First-principles data

formula  system  theory  remark  result
the reaction RuCl2(CO)2* → RuCl2(CO)* + CO* on Ru(0001) precovered with 9.8 O per nm²  1.02 nm² cell  harmonic transition-state theory on rev-vdW-DF2  this method missed its lab check on clean surfaces' barriers; the barrier may be too high, as the path starts above the reactants' lowest state  log10 kf(200 °C) in s⁻¹ 2.7; log10 kf(300 °C) in s⁻¹ 4.5; log10 kf(400 °C) in s⁻¹ 5.8
reaction MoCpN(CO)* → MoCpN* + CO* on Mo(110)  -  harmonic transition-state theory on rev-vdW-DF2  this method missed its lab check on barriers  log10 kf(200 °C) in s⁻¹ 4.5; log10 kf(300 °C) in s⁻¹ 6.0; log10 kf(400 °C) in s⁻¹ 7.1; log10 kb (s⁻¹ per site, unit coverages) at 300 °C 11.0
surface step IrF* + H* → Ir* + HF* on the Ir(111) surface  -  harmonic transition-state theory on RPBE//rev-vdW-DF2  the saddle is only one stage's, and another may be higher; DFT didn't follow the whole path  log10 of the forward rate constant in site⁻¹ s⁻¹ at 200 °C and unit coverages -3.7; log10 of the forward rate constant in site⁻¹ s⁻¹ at 300 °C and unit coverages -0.8; log10 of the forward rate constant in site⁻¹ s⁻¹ at 400 °C and unit coverages 1.2; log10 kb (s⁻¹ per site, unit coverages) at 300 °C 9.9
dissociation of adsorbed CH3NC(CH3)(O)NCH3 into adsorbed N,N'-dimethylacetamidinate and O on Rh(111)  Me-amd: N,N'-dimethylacetamidinate  harmonic transition-state theory on r2SCAN+rVV10//rev-vdW-DF2  the same calculation in rev-vdW-DF2 missed its lab check on barriers; the slab's lower magnetic state isn't used  log10 kf(200 °C) in s⁻¹ 8.0; log10 kf(300 °C) in s⁻¹ 9.0; log10 kf(400 °C) in s⁻¹ 9.7; log10 kb (s⁻¹ per site, unit coverages) at 300 °C -1.4
the reaction MoCl5* + Si* → MoCl4* + SiCl* on Si-terminated tetragonal MoSi2(112) precovered with 16.9 Si per nm²  1.24 nm² cell  harmonic transition-state theory on rev-vdW-DF2  this method missed its lab check on clean surfaces' barriers; the surface itself rearranges; the layer rearranges into a lower form than its reference; the layer has a lower arrangement that the search missed; may be too fast, as any rise to the separated fragments isn't counted  log10 of the forward rate constant in site⁻¹ s⁻¹ at 200 °C and unit coverages 4.4; log10 of the forward rate constant in site⁻¹ s⁻¹ at 300 °C and unit coverages 5.8; log10 of the forward rate constant in site⁻¹ s⁻¹ at 400 °C and unit coverages 6.8
reaction Al(CH3CH(CH3)O)(N(CH3)2)* → Al(N(CH3)2)* + CH3CH(CH3)O* on Al-terminated γ-TiAl(110)  -  harmonic transition-state theory on RPBE//rev-vdW-DF2  -  log10 kf(200 °C) in s⁻¹ 4.6; log10 kf(300 °C) in s⁻¹ 6.2; log10 kf(400 °C) in s⁻¹ 7.3; log10 kb (s⁻¹ per site, unit coverages) at 300 °C 11.1
reaction NO* → N* + O* on N-terminated ε-TaN(10-11)  -  harmonic transition-state theory on r2SCAN+rVV10//rev-vdW-DF2  the same calculation in rev-vdW-DF2 missed its lab check on barriers  log10 kf(200 °C) in s⁻¹ 10.4; log10 kf(300 °C) in s⁻¹ 10.8; log10 kf(400 °C) in s⁻¹ 11.2; log10 kb (s⁻¹ per site, unit coverages) at 300 °C -15.1
the reaction CH2CH2OH* → CH2CHOH* + H* on Cu(111)  -  harmonic transition-state theory on r2SCAN+rVV10//rev-vdW-DF2  the same calculation in rev-vdW-DF2 missed its lab check on barriers  log10 kf(200 °C) in s⁻¹ 5.8; log10 kf(300 °C) in s⁻¹ 7.2; log10 kf(400 °C) in s⁻¹ 8.1; log10 kb (s⁻¹ per site, unit coverages) at 300 °C 5.8
elementary step SiH3CH3* → SiH2CH3* + H* at the Co/Si-terminated (100) surface of CoSi  -  harmonic transition-state theory on RPBE//rev-vdW-DF2  it probably has a faster way to split  log10 kf(200 °C) in s⁻¹ 11.3; log10 kf(300 °C) in s⁻¹ 11.7; log10 kf(400 °C) in s⁻¹ 12.0; log10 kb (s⁻¹ per site, unit coverages) at 300 °C 10.1; log10 of the reactive uptake coefficient per gas-surface collision at T = 300 °C -0.6
bond scission step ScCl3* → ScCl2* + Cl* on the Al/Sc-terminated (111) facet of Al3Sc at an initial coverage of 10.3 H* per nm²  surface cell area 1.16 nm²  harmonic transition-state theory on rev-vdW-DF2  this method missed its lab check on clean surfaces' barriers; the barrier may be far too high, as the path may not begin at the reactant's lowest pose; the layer rearranges into a higher form than its reference, and a lower one may exist; may be too fast, as any rise to the separated fragments isn't counted  log10 kf(200 °C) in s⁻¹ 4.1; log10 kf(300 °C) in s⁻¹ 5.7; log10 kf(400 °C) in s⁻¹ 6.7; log10 of the reactive sticking probability at 300 °C, assuming no blocking by the layer 0.0
reaction Ti(CH3CH(CH3)O)4* → Ti(CH3CH(CH3)O)3* + CH3CH(CH3)O* on Si-terminated C54-TiSi2(111)  -  harmonic transition-state theory on RPBE//rev-vdW-DF2  the reactant is unbound in this method, so this means little  log10 kf(200 °C) in s⁻¹ 2.0; log10 kf(300 °C) in s⁻¹ 3.9; log10 kf(400 °C) in s⁻¹ 5.3
elementary step CH3CH2CH3* → CH3CHCH3* + H* at the Ni/Si-terminated (111) surface of NiSi  -  harmonic transition-state theory on r2SCAN+rVV10//rev-vdW-DF2  the same calculation in rev-vdW-DF2 missed its lab check on barriers  log10 kf(200 °C) in s⁻¹ 2.5; log10 kf(300 °C) in s⁻¹ 4.1; log10 kf(400 °C) in s⁻¹ 5.3; log10 kb (s⁻¹ per site, unit coverages) at 300 °C -4.6; log10 of the reactive uptake coefficient per gas-surface collision at T = 300 °C -8.0
elementary step CF2* + * → CF* + F* on W(110)  -  harmonic transition-state theory on r2SCAN+rVV10//rev-vdW-DF2  the same calculation in rev-vdW-DF2 missed its lab check on barriers; no saddle, as the path falls straight to the products  log10 kf(200 °C) in s⁻¹ 11.2; log10 kf(300 °C) in s⁻¹ 11.4; log10 kf(400 °C) in s⁻¹ 11.6; log10 kb (s⁻¹ per site, unit coverages) at 300 °C -10.8
the reaction SiCl3F* → SiCl3* + F* on Si-terminated NbSi2(10-12)  -  harmonic transition-state theory on r2SCAN+rVV10//rev-vdW-DF2  the same calculation in rev-vdW-DF2 missed its lab check on barriers; the saddle is mainly another motion than the bond's breaking  log10 kf(200 °C) in s⁻¹ 5.1; log10 kf(300 °C) in s⁻¹ 6.3; log10 kf(400 °C) in s⁻¹ 7.1; log10 kb (s⁻¹ per site, unit coverages) at 300 °C 2.6; log10 of the reactive uptake coefficient per gas-surface collision at T = 300 °C -6.7
CHNC(CH3)NC* + O* → CNC(CH3)NC* + OH* on Co(0001)  -  harmonic transition-state theory on RPBE//rev-vdW-DF2  -  log10 of the forward rate constant in site⁻¹ s⁻¹ at 200 °C and unit coverages 4.6; log10 of the forward rate constant in site⁻¹ s⁻¹ at 300 °C and unit coverages 6.3; log10 of the forward rate constant in site⁻¹ s⁻¹ at 400 °C and unit coverages 7.5; log10 kb (s⁻¹ per site, unit coverages) at 300 °C 1.2
elementary step CHNH2* → CNH2* + H* at the Al/Co-terminated (110) surface of CoAl  -  harmonic transition-state theory on RPBE//rev-vdW-DF2  the saddle is mainly another motion than the bond's breaking  log10 kf(200 °C) in s⁻¹ 11.6; log10 kf(300 °C) in s⁻¹ 11.9; log10 kf(400 °C) in s⁻¹ 12.1; log10 kb (s⁻¹ per site, unit coverages) at 300 °C 0.5
reaction Mo((CH3)3CNH)(NH)* → Mo((CH3)3CN)(NH)* + H* on Mo/N-terminated β-Mo2N(001)  -  harmonic transition-state theory on rev-vdW-DF2  this method missed its lab check on barriers; the barrier may be too low, as DFT didn't follow the whole path  log10 kf(200 °C) in s⁻¹ 6.6; log10 kf(300 °C) in s⁻¹ 7.8; log10 kf(400 °C) in s⁻¹ 8.6
elementary step AlH3Cl* + TaCl4* → TaHCl4* + AlH2Cl* on Al-terminated Al3Ta(110)  -  harmonic transition-state theory on optB88-vdW//rev-vdW-DF2  the same calculation in rev-vdW-DF2 missed its lab check on barriers; the program warned about an electronic state; a lower path, on which other bonds change too, may exist  log10 of the forward rate constant in site⁻¹ s⁻¹ at 200 °C and unit coverages 3.5; log10 of the forward rate constant in site⁻¹ s⁻¹ at 300 °C and unit coverages 5.2; log10 of the forward rate constant in site⁻¹ s⁻¹ at 400 °C and unit coverages 6.4